Relaxed structures from a DFT study of C on As's site at the As core of the 90° Shockley partial in BAs (F-43m)

They can include metastable forms and reference structures, such as a clean host or a free molecule. Learned potentials proposed many of the starting structures, and made any amorphous part.

The defect in the dipole's cell (As287B288C), relaxed in r2SCAN:
576
Lattice="16.5858 -16.6472 0.0114 18.557 16.6472 -0.0169 0 0 13.5337" pbc="T T T"
As 17.325 -14.205 0.022
B 19.24 -13.495 0.023
As 13.281 -11.447 0.015
As 19.152 -11.422 0.016
B 15.234 -10.74 0.017
B 21.071 -10.701 0.011
As 9.281 -8.68 0.017
As 15.202 -8.656 0.013
As 21.044 -8.647 0.007
B 17.16 -7.966 0.013
As 17.182 -5.887 0.012
As 22.993 -5.914 0.002
B 24.933 -5.258 0.012
B 7.257 -5.17 0.01
B 13.264 -5.174 0.008
B 19.146 -5.202 0.009
As 7.188 -3.077 0.002
As 13.345 -3.085 0.009
As 19.233 -3.127 0.01
B 21.206 -2.451 -0.001
B 3.207 -2.429 0.023
B 15.36 -2.413 0.009
As 15.578 -0.336 0.022
B 0.98 0.353 0.03
B 17.564 0.352 0.004
As 17.796 2.425 0.009
As 29.99 2.356 0.005
As 6.492 2.491 0.006
As 12.065 2.558 0.022
B 25.824 3.013 0.034
B 19.785 3.117 0.006
B 31.929 3.119 0.007
B 14.001 3.184 0.008
As 25.848 5.131 0.018
As 14.075 5.237 0.007
As 19.89 5.194 0.006
B 27.839 5.844 0.004
B 16.02 5.907 0.005
B 21.873 5.874 0.009
As 16.05 7.968 0.005
As 21.905 7.961 0.006
B 12.178 8.685 -0.006
B 17.992 8.661 0.002
B 23.875 8.653 0.011
As 12.157 10.746 -0.005
As 17.97 10.733 0
As 23.858 10.751 0.003
B 14.096 11.375 0.002
B 19.909 11.432 0.001
As 19.826 13.51 -0.001
As 2.982 -0.337 0.063
B 6.741 0.396 0.078
As 27.221 -0.659 0.347
B 11.607 0.573 0.295
B 9.952 0.567 0.991
As 29.478 -0.572 1.536
As 9.327 2.545 1.526
B 10.281 -5.124 1.65
As 10.305 -3.005 1.59
B 7.364 5.97 1.643
As 14.401 -14.219 1.707
B 16.33 -13.503 1.712
As 16.234 -11.429 1.707
As 22.04 -11.395 1.693
B 12.254 -10.786 1.706
B 18.171 -10.731 1.706
As 12.236 -8.672 1.699
As 18.138 -8.657 1.702
As 23.934 -8.646 1.677
B 8.29 -7.965 1.709
B 14.211 -7.969 1.706
B 20.082 -7.961 1.7
B 25.876 -7.999 1.694
As 25.878 -5.972 1.699
As 14.231 -5.872 1.706
As 20.101 -5.895 1.699
As 8.29 -5.838 1.697
B 16.215 -5.193 1.705
B 22.052 -5.219 1.693
As 27.8 -3.304 1.722
As 22.145 -3.153 1.683
As 4.238 -3.103 1.717
As 16.301 -3.11 1.709
B 29.699 -2.597 1.695
B 24.115 -2.499 1.685
B 6.196 -2.365 1.728
B 12.389 -2.351 1.683
B 18.292 -2.426 1.7
As 18.488 -0.352 1.692
As 24.252 -0.419 1.673
B 20.49 0.339 1.666
B 33.218 0.34 1.676
B 14.698 0.368 1.726
As 14.901 2.447 1.702
As 20.747 2.409 1.69
As 3.638 2.455 1.707
B 28.871 2.969 1.696
B 16.865 3.127 1.701
B 22.783 3.071 1.69
B 5.518 3.196 1.688
B 11.179 3.311 1.682
As 28.827 5.112 1.692
As 16.965 5.2 1.697
As 22.86 5.164 1.696
As 11.203 5.317 1.69
B 24.86 5.831 1.717
B 18.928 5.891 1.697
B 13.138 5.954 1.69
As 13.149 7.999 1.691
As 18.964 7.968 1.696
As 24.877 7.953 1.703
B 15.088 8.66 1.696
B 20.923 8.662 1.696
As 15.066 10.713 1.694
As 20.906 10.747 1.694
B 16.986 11.419 1.691
B 22.861 11.455 1.696
As 16.887 13.486 1.672
B 18.807 14.198 1.682
As 18.605 16.29 1.693
B 27.812 -5.322 1.752
As 12.732 -0.278 1.767
B 3.959 0.376 1.768
As 26.747 2.285 1.759
As 6.028 -0.266 1.866
B 26.213 0.24 1.9
As 9.847 -0.234 3.026
B 8.351 3.278 3.248
B 9.403 -2.297 3.29
As 32.271 -0.387 3.341
B 23.317 0.296 3.338
B 30.231 0.3 3.308
As 8.33 5.301 3.314
As 17.328 -14.205 3.403
B 19.24 -13.492 3.406
As 13.279 -11.452 3.396
As 19.15 -11.424 3.398
B 15.234 -10.744 3.397
B 21.071 -10.72 3.391
As 9.279 -8.686 3.397
As 15.203 -8.66 3.395
As 21.039 -8.663 3.39
B 11.249 -7.955 3.386
B 17.162 -7.968 3.394
B 22.972 -7.98 3.376
As 17.185 -5.89 3.393
As 22.978 -5.941 3.385
As 11.258 -5.834 3.369
B 24.921 -5.319 3.388
B 13.253 -5.159 3.398
B 19.148 -5.202 3.391
B 7.307 -5.111 3.398
As 24.941 -3.301 3.389
As 30.632 -3.213 3.405
As 13.314 -3.061 3.407
As 19.24 -3.13 3.386
As 7.294 -2.973 3.392
B 3.188 -2.434 3.398
B 15.346 -2.405 3.405
B 21.211 -2.448 3.378
As 21.364 -0.373 3.368
As 2.964 -0.341 3.413
As 15.559 -0.329 3.44
B 0.987 0.355 3.389
B 11.79 0.399 3.442
B 17.571 0.353 3.409
As 17.801 2.426 3.393
As 23.721 2.355 3.41
As 29.963 2.375 3.372
As 12.027 2.487 3.371
As 6.468 2.557 3.394
B 19.794 3.114 3.386
B 31.922 3.113 3.376
B 13.976 3.15 3.388
As 25.846 5.114 3.429
As 14.061 5.221 3.384
As 19.895 5.194 3.387
B 27.839 5.831 3.393
B 16.013 5.893 3.387
B 21.881 5.875 3.387
B 10.251 5.972 3.376
As 10.251 7.997 3.386
As 16.044 7.957 3.386
As 21.914 7.97 3.386
B 12.194 8.643 3.4
B 17.987 8.656 3.386
B 23.89 8.67 3.391
As 12.186 10.674 3.419
As 17.967 10.729 3.382
As 23.885 10.784 3.385
B 14.101 11.38 3.396
B 19.904 11.427 3.383
As 19.814 13.503 3.376
B 15.929 14.176 3.375
B 26.837 -2.605 3.474
B 25.821 2.986 3.467
B 6.92 0.562 3.692
As 26.527 -0.606 3.793
B 8.566 0.556 4.401
As 24.241 -0.569 4.925
As 9.19 2.524 4.927
As 10.292 -3.004 5.04
B 33.217 0.342 5.044
B 7.371 5.956 5.031
As 14.389 -14.22 5.089
B 16.323 -13.508 5.094
As 16.23 -11.433 5.092
As 22.037 -11.388 5.091
B 12.279 -10.753 5.088
B 18.168 -10.735 5.09
As 12.251 -8.655 5.079
As 18.134 -8.663 5.087
As 23.937 -8.65 5.066
B 8.289 -7.971 5.09
B 14.22 -7.96 5.085
B 20.075 -7.971 5.082
B 25.875 -7.985 5.088
As 25.876 -5.955 5.097
As 14.24 -5.87 5.083
As 20.092 -5.909 5.083
As 8.289 -5.846 5.085
B 27.812 -5.307 5.123
B 16.222 -5.192 5.085
B 22.038 -5.242 5.077
B 10.274 -5.126 5.066
As 22.098 -3.192 5.078
As 4.214 -3.121 5.085
As 16.316 -3.114 5.086
B 24.04 -2.582 5.074
B 29.662 -2.514 5.086
B 6.153 -2.369 5.082
B 18.31 -2.425 5.083
B 12.34 -2.346 5.119
As 18.505 -0.35 5.091
As 29.48 -0.42 5.052
B 20.487 0.342 5.072
B 3.839 0.371 5.121
B 14.581 0.377 5.145
As 14.885 2.449 5.091
As 20.738 2.414 5.083
As 3.633 2.461 5.089
B 16.86 3.123 5.082
B 22.757 3.089 5.083
B 28.952 3.078 5.094
B 5.521 3.214 5.091
B 11.129 3.18 5.059
As 11.176 5.24 5.063
As 16.963 5.199 5.081
As 22.851 5.174 5.084
As 28.877 5.168 5.082
B 24.85 5.844 5.1
B 13.121 5.905 5.081
B 18.927 5.887 5.079
As 13.145 7.955 5.088
As 18.962 7.965 5.078
As 24.873 7.958 5.086
B 15.085 8.638 5.079
B 20.921 8.655 5.078
As 15.071 10.692 5.078
As 20.901 10.74 5.075
B 16.99 11.415 5.075
B 22.853 11.443 5.075
As 16.916 13.488 5.07
B 18.83 14.198 5.072
As 18.625 16.291 5.06
As 27.8 -3.279 5.157
As 5.793 -0.286 5.172
As 12.5 -0.255 5.241
As 26.987 2.333 5.164
B 27.531 0.292 5.323
As 8.673 -0.265 6.406
B 9.136 -2.328 6.665
As 21.447 -0.381 6.732
As 32.352 -0.38 6.747
B 23.502 0.296 6.707
B 30.412 0.298 6.713
As 23.76 2.364 6.748
B 8.347 3.258 6.66
As 8.322 5.286 6.718
As 17.324 -14.205 6.791
B 19.239 -13.496 6.79
As 13.284 -11.444 6.783
As 19.151 -11.423 6.783
B 15.236 -10.739 6.785
B 21.07 -10.703 6.778
As 9.282 -8.682 6.784
As 15.203 -8.654 6.78
As 21.043 -8.648 6.776
B 11.255 -7.964 6.768
B 17.162 -7.965 6.78
B 22.98 -7.962 6.761
As 11.271 -5.854 6.75
As 17.184 -5.886 6.779
As 22.994 -5.914 6.772
B 24.94 -5.26 6.791
B 7.256 -5.171 6.776
B 13.265 -5.174 6.774
B 19.149 -5.201 6.777
As 24.98 -3.21 6.806
As 30.636 -3.23 6.763
As 7.187 -3.077 6.769
As 13.346 -3.084 6.775
As 19.243 -3.127 6.78
B 21.223 -2.451 6.777
B 3.205 -2.43 6.794
B 15.362 -2.412 6.775
As 2.981 -0.338 6.832
As 15.579 -0.335 6.789
B 0.979 0.352 6.801
B 6.74 0.394 6.845
B 17.566 0.352 6.771
As 17.796 2.425 6.775
As 29.994 2.369 6.784
As 6.49 2.489 6.773
As 12.065 2.558 6.79
B 25.83 2.995 6.809
B 19.787 3.116 6.772
B 31.934 3.124 6.777
B 14.001 3.186 6.778
As 25.852 5.121 6.786
As 14.074 5.24 6.78
As 19.891 5.193 6.773
B 27.84 5.839 6.772
B 16.02 5.906 6.773
B 21.874 5.872 6.775
B 10.25 5.95 6.752
As 10.251 7.982 6.762
As 16.05 7.966 6.774
As 21.905 7.96 6.773
B 12.191 8.644 6.782
B 17.991 8.661 6.771
B 23.875 8.652 6.776
As 12.18 10.681 6.802
As 17.971 10.734 6.77
As 23.857 10.751 6.769
B 14.104 11.37 6.762
B 19.909 11.432 6.769
As 19.823 13.509 6.772
B 15.934 14.175 6.76
B 26.918 -2.594 6.907
B 11.606 0.573 7.062
As 27.221 -0.602 7.185
B 9.951 0.567 7.759
As 29.493 -0.572 8.306
As 9.327 2.544 8.294
As 23.935 -8.645 8.447
B 10.28 -5.124 8.416
As 10.305 -3.004 8.356
B 12.389 -2.351 8.449
B 20.494 0.339 8.435
B 7.365 5.971 8.411
As 14.402 -14.218 8.48
B 16.33 -13.503 8.481
As 16.234 -11.429 8.475
As 22.04 -11.395 8.461
B 12.254 -10.785 8.474
B 18.172 -10.731 8.474
As 12.236 -8.672 8.466
As 18.139 -8.657 8.47
B 8.29 -7.965 8.475
B 14.211 -7.969 8.473
B 20.082 -7.96 8.469
B 25.878 -7.997 8.464
As 25.88 -5.968 8.48
As 14.231 -5.872 8.472
As 20.102 -5.895 8.468
As 8.29 -5.838 8.463
B 27.814 -5.314 8.525
B 16.215 -5.192 8.471
B 22.054 -5.218 8.467
As 22.148 -3.152 8.481
As 4.237 -3.103 8.485
As 16.301 -3.11 8.474
B 29.701 -2.598 8.463
B 24.118 -2.497 8.512
B 6.196 -2.365 8.496
B 18.293 -2.426 8.467
As 18.49 -0.352 8.458
As 24.262 -0.417 8.46
As 12.732 -0.278 8.534
B 33.219 0.341 8.456
B 3.96 0.376 8.536
B 14.698 0.369 8.492
As 14.901 2.447 8.47
As 20.748 2.409 8.457
As 3.638 2.456 8.475
B 28.87 2.971 8.476
B 16.865 3.127 8.468
B 22.785 3.071 8.46
B 5.518 3.196 8.455
B 11.179 3.311 8.451
As 28.827 5.113 8.464
As 16.965 5.2 8.465
As 22.86 5.164 8.463
As 11.203 5.317 8.462
B 24.861 5.831 8.483
B 18.928 5.891 8.464
B 13.138 5.953 8.471
As 13.149 7.998 8.486
As 18.964 7.968 8.463
As 24.878 7.953 8.468
B 15.088 8.66 8.465
B 20.923 8.662 8.463
As 15.066 10.713 8.467
As 20.906 10.747 8.462
B 16.986 11.419 8.462
B 22.861 11.455 8.463
As 16.886 13.486 8.469
B 18.807 14.198 8.466
As 18.606 16.29 8.467
As 27.803 -3.293 8.638
As 6.028 -0.266 8.634
As 26.746 2.287 8.557
B 26.217 0.237 8.74
As 9.847 -0.234 9.794
B 8.351 3.283 10.016
B 22.973 -7.976 10.145
As 11.258 -5.833 10.135
B 9.404 -2.297 10.057
As 21.363 -0.372 10.139
As 32.256 -0.389 10.116
B 23.318 0.297 10.117
B 30.211 0.283 10.093
As 12.028 2.487 10.139
B 31.918 3.11 10.146
As 8.332 5.307 10.082
B 10.252 5.981 10.145
As 19.817 13.503 10.149
As 17.329 -14.204 10.172
B 19.241 -13.49 10.174
As 13.277 -11.453 10.164
As 19.151 -11.423 10.166
B 15.232 -10.746 10.165
B 21.072 -10.718 10.159
As 9.279 -8.683 10.165
As 15.202 -8.661 10.162
As 21.041 -8.662 10.158
B 11.249 -7.953 10.153
B 17.161 -7.969 10.161
As 17.183 -5.891 10.16
As 22.979 -5.939 10.155
B 24.916 -5.317 10.167
B 13.253 -5.158 10.164
B 19.145 -5.203 10.158
B 7.308 -5.11 10.165
As 25.001 -3.307 10.211
As 30.564 -3.217 10.212
As 13.313 -3.061 10.173
As 19.232 -3.13 10.156
As 7.295 -2.973 10.159
B 3.19 -2.433 10.168
B 15.345 -2.405 10.17
B 21.197 -2.448 10.155
As 2.966 -0.34 10.182
As 15.559 -0.33 10.206
B 0.989 0.356 10.159
B 11.791 0.399 10.209
B 17.57 0.353 10.175
As 17.801 2.426 10.159
As 23.72 2.358 10.182
As 29.958 2.366 10.151
As 6.469 2.56 10.161
B 25.815 3.006 10.245
B 13.976 3.149 10.158
B 19.793 3.115 10.152
As 25.843 5.125 10.198
As 14.062 5.218 10.157
As 19.895 5.195 10.153
B 27.838 5.837 10.162
B 16.013 5.894 10.155
B 21.881 5.877 10.153
As 10.254 8.009 10.159
As 16.044 7.959 10.155
As 21.914 7.97 10.152
B 12.183 8.685 10.189
B 17.988 8.655 10.154
B 23.89 8.672 10.156
As 12.164 10.739 10.228
As 17.966 10.728 10.152
As 23.885 10.785 10.151
B 14.094 11.385 10.157
B 19.903 11.427 10.152
B 15.882 14.176 10.169
B 6.922 0.564 10.459
B 26.977 -2.717 10.565
As 26.548 -0.661 10.63
B 8.568 0.558 11.167
As 24.239 -0.582 11.698
As 9.19 2.525 11.694
As 12.251 -8.654 11.846
As 23.953 -8.626 11.833
B 20.073 -7.972 11.849
As 20.089 -5.911 11.85
B 22.031 -5.244 11.844
B 10.274 -5.125 11.833
As 22.089 -3.196 11.845
As 10.293 -3.004 11.807
B 24.022 -2.594 11.843
B 6.156 -2.368 11.849
B 18.3 -2.425 11.85
As 29.419 -0.472 11.816
B 20.481 0.345 11.838
B 33.211 0.343 11.811
As 20.735 2.417 11.849
B 16.861 3.123 11.849
B 11.129 3.182 11.825
As 11.176 5.244 11.83
As 16.964 5.199 11.848
As 28.877 5.173 11.849
B 13.119 5.913 11.848
B 18.928 5.887 11.846
B 7.38 5.973 11.798
As 18.963 7.965 11.845
B 15.082 8.644 11.846
B 20.922 8.655 11.845
As 15.062 10.699 11.845
As 20.902 10.739 11.842
B 16.983 11.416 11.842
B 22.854 11.443 11.842
As 16.901 13.489 11.837
B 18.821 14.199 11.839
As 18.62 16.292 11.826
As 14.389 -14.221 11.856
B 16.323 -13.508 11.861
As 16.229 -11.433 11.859
As 22.043 -11.379 11.858
B 12.278 -10.75 11.855
B 18.167 -10.736 11.857
As 18.132 -8.664 11.854
B 8.288 -7.968 11.857
B 14.22 -7.959 11.852
B 25.899 -7.94 11.855
As 14.239 -5.87 11.85
As 25.918 -5.89 11.865
As 8.29 -5.844 11.852
B 16.22 -5.192 11.852
B 27.803 -4.965 11.9
C 27.793 -3.268 11.928
As 4.218 -3.12 11.852
As 16.311 -3.114 11.853
B 29.336 -2.649 11.867
B 12.34 -2.346 11.886
As 18.501 -0.35 11.857
As 5.796 -0.284 11.939
B 3.842 0.374 11.888
B 14.581 0.375 11.911
As 14.886 2.446 11.858
As 26.979 2.354 11.931
As 3.637 2.465 11.856
B 22.753 3.094 11.85
B 28.947 3.086 11.862
B 5.525 3.22 11.857
As 22.849 5.178 11.851
B 24.847 5.854 11.867
As 13.14 7.968 11.855
As 24.872 7.963 11.853
As 12.5 -0.255 12.007
B 27.518 0.334 12.097
As 8.674 -0.264 13.172
B 27.05 -2.714 13.361
B 9.137 -2.328 13.432
B 8.348 3.262 13.426
B 11.255 -7.963 13.535
B 22.98 -7.959 13.526
As 11.271 -5.854 13.518
As 25.032 -3.216 13.521
As 30.567 -3.233 13.497
As 21.438 -0.38 13.496
As 32.335 -0.383 13.505
B 23.489 0.297 13.463
B 30.391 0.274 13.461
As 23.756 2.367 13.511
As 8.324 5.291 13.483
B 10.251 5.958 13.517
As 10.253 7.993 13.522
B 15.887 14.174 13.502
